{"formula": "non-crystalline SiC hydrogenated to 42 at.% H (cell formula Si₄₀C₄₄H₆₀)", "case": "reaction Si-CH3 + H2 → Si-H + CH4 of one molecule with one Si-CH3 bond, at one 1.88 Å bond picked as typical, with the attacked Si bonded to 4 C, and the leaving C to 3 H and 1 Si at angles of 109°, 112° and 113° to the bond", "xc": "PBE0-D3(BJ) on r2SCAN+rVV10 geometries", "remark": "barely checked against measurements; the glass is a bond-switching model; other bonds change too; probably about 0.2 eV too low, to judge by coupled cluster on molecules", "ΔE‡ (relative to the separated gas molecule and glass) [eV]": 2.85, "barrier height from the molecule's lowest-energy configuration adjacent to the bond [eV]": 2.74}
{"formula": "pristine TiN(100)", "case": "reaction Ru(PhEt)(Et-chd) → Ru(PhEt)* + Et-chd* (Ru(PhEt)(Et-chd) = (1-ethyl-1,4-cyclohexadiene)(ethylbenzene)ruthenium) at a full inhibitor layer of 3-hexyne (bound by hexyne → C6H9* + ½ H2; 2.8 per nm²), less one molecule per cell,, 1.78 nm² cell", "xc": "r2SCAN+rVV10", "remark": "not checked against measurements; a spectator ligand has slipped on or left its metal; from a constrained structure, not a true saddle", "transition-state level, with the zero of energy at the separated reactants [eV]": 1.20, "Ea from the adsorbed state [eV]": 2.24, "increase in TS energy caused by the inhibitor, relative to the uninhibited surface, each at its best site [eV]": 1.09}